single W adatom on the Cu_0.75Ge_0.25 top layer of Cu(100) / r2SCAN+rVV10 (remark: the adatom is metastable, as it's lower once it enters or rearranges the surface; functionals disagree on its spin; the added element's arrangement is assumed) / nearest-neighbor Ge distance at the lowest-energy site: 2.47 Å / Δz from the clean surface's topmost atom, at the most stable binding site: 1.60 Å / q_Bader at the most stable adsorption site: 0.27 e / abs(μ_spin) on the adatom (Hirshfeld, lowest site): 3.16 Bohr magnetons